Formula	Symmetry	System	Functional	Remark	MLIP energy of adjacent coadsorbed CH4 fragments (MLIP-relaxed structures) [eV]
DyNi2As2	I4/mmm, No. 139	(103) surface	PET-MAD, on structures that it relaxed and DFT didn't	on (103), nearest to Ni	1.25
tetragonal BaTiO3	P4mm, No. 99	(210) surface	PET-MAD, on structures that it relaxed and DFT didn't	on (210), C next to Ba and Ti, H to O	0.37
L12 MnPt3	Pm-3m, No. 221	(111) surface	PET-MAD, on structures that it relaxed and DFT didn't	on (111), C next to Mn, H to Pt	-0.06
Ca2Mn3O8	C2/m, No. 12	(31-1) surface	PET-MAD, on structures that it relaxed and DFT didn't	on (31−1), C next to Mn, H to O	0.79
Cs2NiO2	I4/mmm	(110) surface	PET-MAD, on structures that it relaxed and DFT didn't	on (110), C next to Ni, H to O	0.11